First-principles data

the overall reaction Ru(CO)5(g) + 5 N2O(g) → Ru(s) + 5 CO2(g) + 5 N2(g) was studied in CCSD(T) with measured sublimation enthalpies, where its reaction enthalpy at 298 K equals -17.06 eV.
Within ωB97M(2) with measured sublimation enthalpies, the reaction RhF6(g) + 3 H2(g) → Rh(s) + 6 HF(g) (remark: the same calculation in ωB97M-V missed its lab check) is found to have a reaction enthalpy at 298 K of -9.75 eV.
the reaction Ir(acac)(CO)2(g) + 1/2 SiH4(g) → Ir(s) + 1/2 SiH3OC(CH3)(CHC(CH3)(O))(g) + 2 CHCOH(g) + 1/2 CO2(g) (acac: acetylacetonate) was studied in ωB97M-V with measured sublimation enthalpies (remark: this method missed its lab check), where its reaction enthalpy at 298 K equals 4.52 eV.
the reaction 3 MoO2Br2(g) → Mo(s) + 2 MoOBr3(g) + 2 O2(g) was studied in ωB97M-V with measured sublimation enthalpies (remark: this method missed its lab check), where its reaction enthalpy at 298 K equals 7.96 eV.
Within CCSD(T) with measured sublimation enthalpies and rev-vdW-DF2's formation energy of the solid, the reaction MoF5(g) + 13/2 SiHCl3(g) → MoSi2(s) + 13/4 SiCl4(g) + 5/4 SiF4(g) + 13/2 HCl(g) is found to have a reaction enthalpy at 298 K of -4.59 eV.
Within ωB97M(2) with measured sublimation enthalpies and rev-vdW-DF2's formation energy of the solid, the reaction TaCl5(g) + 9/2 SiH3N(CH3)2(g) → TaSi2(s) + 9/2 CH3NCH2(g) + 5/2 SiCl2(g) + 9 H2(g) (remark: the same calculation in ωB97M-V missed its lab check) is found to have a reaction enthalpy at 298 K of 8.16 eV.
the reaction Co(CO)3(NO)(g) + Si2H6(g) → CoSi2(s) + 3 CO(g) + 3 H2(g) + NO(g) was studied in ωB97M(2) with measured sublimation enthalpies and rev-vdW-DF2's formation energy of the solid (remark: the same calculation in ωB97M-V missed its lab check), where its reaction enthalpy at 298 K equals 2.30 eV.
the reaction Pt(CH3)2(CO)2(g) + 1/2 Si2H6(g) → PtSi(s) + 2 CO(g) + 3/2 H2(g) + 2 CH3(g) was studied in ωB97M(2) with measured sublimation enthalpies and rev-vdW-DF2's formation energy of the solid (remark: the same calculation in ωB97M-V missed its lab check), where its reaction enthalpy at 298 K equals 1.76 eV.